PBE0-D3(BJ)//ωB97X-D3(BJ) run on dissociative attachment process e + C₄H₂ → C₂H + C₂H⁻ in the gas phase, parent molecule: butadiyne (remark: not checked against measurements) finished: thermochemical onset at 0 K = 4.27 eV
HSE06 run on diamond cubic Si [Fd-3m], interstitial Ru, charge 0, spin 1, about Td symmetry, nucleus: Si with 4 Si at 2.35 to 2.39 Å and 1 Ru at 2.74 Å, 2.74 Å from the atom with the most spin, mean of 6 alike finished: atomic spin population (Voronoi partitioning) = 0.005 electrons, integrated p spin density inside the atomic PAW sphere = -0.009 electrons, Nd↑ − Nd↓ in the atom's PAW sphere = 0.007 electrons
HSE06 (partly with r2SCAN force constants) + T-matrix run on bromellite (BeO), In-for-Be substitution, in the q = +1 charge state (remark: not checked against measurements; the defect's scattering is probably a little low; a weak resonance can come from the cell's size; from a small supercell, whose images affect the defect strongly) finished: resonance frequency for phonon scattering = 3.5 THz
r²SCAN run on Mo [Im-3m], free-standing 1.1 nm thick (100) film, 7 atomic layers, 300 K, current along [001] (remark: not checked against measurements; magnetic here, unlike the bulk, perhaps spuriously; functionals differ widely on its moments) finished: ballistic Landauer conductance per unit width at μ − EF = -0.2 eV = 13.3 G₀/nm, ballistic Landauer conductance per unit width at μ − EF = -0.1 eV = 11.8 G₀/nm, ballistic Landauer conductance per unit width at μ − EF = +0.1 eV = 14.0 G₀/nm, ballistic Landauer conductance per unit width at μ − EF = +0.2 eV = 14.7 G₀/nm